Y2CoZn [P4/mmm]
functional: r²SCAN
DOS at the Fermi level: 0.56 per eV per atom

Ag3SeF [R3]
functional: r²SCAN
r2SCAN gap without SOC: 0.63 eV

Zr6MoRh5 [Cmmm]
functional: r²SCAN
unscreened Drude plasma frequency ħω_p: 4.28 eV
minimum Drude plasma frequency over polarization directions: 4.12 eV
lowest plasmon energy: 11.49 eV
localized surface plasmon resonance quality factor −ε1/ε2 at 633 nm: 0.05
percentage of solar radiation absorbed by an opaque slab: 40 %
T_lum (film thickness 10 nm): 25 %

Sc4MgZnGa2 [R-3m]
functional: r²SCAN
L*: 79
CIELAB a*: 1
colour coordinate b*: 0.00
colour coordinate C* (CIELAB): 2